Simulation summary

crystal & symmetry & system & method & remark & result \\
\hline
Ta2IrNi8 & C2/m, No. 12 & +0.75% biaxial strain in the (001) plane & r2SCAN+rVV10 & - & N(E) within ~0.4 eV of E_F 0.979 states/eV per atom \\
TiCo2Ge & P4/mmm, No. 123 & - & HISS & doubtful: a missing or small moment may come from starting with too little spin, or none & N(E) within ~0.4 eV of E_F 0.366 states/eV per atom \\
NpPd2Si2 & I4/mmm, No. 139 & - & PBEsol+SOC & doubtful: the average over energy may be far from the value at the Fermi level itself, and can even change the other way & N(E) within ~0.4 eV of E_F 1.382 states/eV per atom \\
Ni4AgSe8 & F-43m, No. 216 & - & AM05 & - & N(E) within ~0.4 eV of E_F 0.595 states/eV per atom \\
Mn4Pd4Pt5 & I4/m & - & SCAN+rVV10 & - & N(E) within ~0.4 eV of E_F 0.655 states/eV per atom; spin polarization ratio near the Fermi energy 19.08 %; largest atomic spin magnetic moment 4.025 μ_B \\
C4N5S3 & P-1, No. 2 & at 4.5 GPa & rVV10 & - & N(E) within ~0.4 eV of E_F 0.150 states/eV per atom \\
PdNi4Cu4In3 & P3m1 & at 6 GPa & r2SCAN-L & - & N(E) within ~0.4 eV of E_F 0.508 states/eV per atom \\
Hf3Mo4N7 & C2/m, No. 12 & on the lattice of Hf3V4N7 & PBEsol & - & N(E) within ~0.4 eV of E_F 0.423 states/eV per atom \\
CMn2 & C2/m, No. 12 & spins parallel & MGGAC & - & N(E) within ~0.4 eV of E_F 0.518 states/eV per atom; spin polarization ratio near the Fermi energy -8.88 %; largest atomic spin magnetic moment 2.607 μ_B \\
Rh4Cu6NiRu & P-1, No. 2 & - & r2SCAN & - & N(E) within ~0.4 eV of E_F 1.004 states/eV per atom \\
Sr3Au2Fe2O5Se2 & I4/mmm & - & r2SCAN & - & N(E) within ~0.4 eV of E_F 0.193 states/eV per atom; spin polarization ratio near the Fermi energy -60.29 %; largest atomic spin magnetic moment 4.013 μ_B \\
Hf4ZrSTe9 & Cm, No. 8 & - & r2SCAN & - & N(E) within ~0.4 eV of E_F 0.202 states/eV per atom \\
pyrite-type IrO2 & - & at 5 GPa & vdW-DF-cx & - & N(E) within ~0.4 eV of E_F 0.611 states/eV per atom \\
C18H12CuS12 & P-1, No. 2 & - & LDA & - & N(E) within ~0.4 eV of E_F 0.137 states/eV per atom \\
Cu4Ag2Al9 & C2/m, No. 12 & +0.75% uniaxial strain along [010] & r2SCAN & - & N(E) within ~0.4 eV of E_F 0.303 states/eV per atom; E(ε) − E(0) 0.276 meV atom⁻¹; uniaxial stress (+ tensile, − compressive) 1.001 GPa \\
V4Fe7RhSi4 & P-43m, No. 215 & on the lattice of Mn4Fe7RhSi4 & PBEsol & - & N(E) within ~0.4 eV of E_F 0.961 states/eV per atom; spin polarization ratio near the Fermi energy 50.63 %; largest atomic spin magnetic moment 0.766 μ_B \\
Ni4Cu5Sn3 & P3m1, No. 156 & +1% biaxial strain in the (11-20) plane & HSE06 & - & N(E) within ~0.4 eV of E_F 0.329 states/eV per atom; E(ε) − E(0) 1.840 meV atom⁻¹; average in-plane stress (tensile positive) 2.154 GPa \\
Co5Pt2Pd & R3m, No. 160 & no spin & r2SCAN & - & N(E) within ~0.4 eV of E_F 2.073 states/eV per atom \\
Rh4AuMg3 & P4/mmm, No. 123 & - & PBEsol & - & N(E) within ~0.4 eV of E_F 0.864 states/eV per atom \\
Ti6Fe7 & R-3m, No. 166 & - & r2SCAN & doubtful & N(E) within ~0.4 eV of E_F 0.746 states/eV per atom; spin polarization ratio near the Fermi energy -7.02 %; largest atomic spin magnetic moment 2.198 μ_B \\
Sb2AsTe & C2/m, No. 12 & - & HSE06 & - & N(E) within ~0.4 eV of E_F 0.496 states/eV per atom \\
Zr5Sb4 & P63/mcm, No. 193 & -3% biaxial strain in the (11-20) plane, other dimensions held & PBEsol & - & N(E) within ~0.4 eV of E_F 0.560 states/eV per atom; E(ε) − E(0) 35.92 meV atom⁻¹; average in-plane stress (tensile positive) -9.623 GPa \\
Ga3B2SbN3As3 & P31m, No. 157 & - & r2SCAN & - & N(E) within ~0.4 eV of E_F 0.203 states/eV per atom \\
CaMg2Hf9N3 & P-3m1, No. 164 & - & HSE06 & - & N(E) within ~0.4 eV of E_F 0.463 states/eV per atom \\
Ti2NbAl9 & C2/m & +3% biaxial strain in the (001) plane & PBEsol & - & N(E) within ~0.4 eV of E_F 0.356 states/eV per atom; E(ε) − E(0) 20.02 meV atom⁻¹; average in-plane stress (tensile positive) 6.663 GPa \\
Au4S3 & I41/amd, No. 141 & - & PBEsol & - & N(E) within ~0.4 eV of E_F 0.417 states/eV per atom \\
Mg3Cu2Zn2P4 & P-3m1, No. 164 & -1.6% uniaxial strain along [11-20] & PBEsol & - & N(E) within ~0.4 eV of E_F 0.079 states/eV per atom; E(ε) − E(0) 1.788 meV atom⁻¹; uniaxial stress (+ tensile, − compressive) -2.112 GPa \\
TiVS2 & P312, No. 149 & - & SCAN & - & N(E) within ~0.4 eV of E_F 0.718 states/eV per atom \\
In5GaAlAs7 & R3m & - & vdW-DF-cx & - & N(E) within ~0.4 eV of E_F 0.480 states/eV per atom \\
Ba2Cr4As4N & Pmmm, No. 47 & spins alternating (100) planes & r2SCAN & - & N(E) within ~0.4 eV of E_F 0.312 states/eV per atom; spin polarization ratio near the Fermi energy -33.01 %; largest atomic spin magnetic moment 3.462 μ_B; energy referenced to the state obtained from a ferromagnetic (FM) initial guess -151.4 meV per Cr atom \\
Ta2TiNb12 & I4/m, No. 87 & - & LDA & - & N(E) within ~0.4 eV of E_F 1.449 states/eV per atom \\
MnTiSb2 & P-3m1, No. 164 & spins parallel & PBEsol & - & N(E) within ~0.4 eV of E_F 0.834 states/eV per atom; spin polarization ratio near the Fermi energy -1.36 %; largest atomic spin magnetic moment 2.967 μ_B \\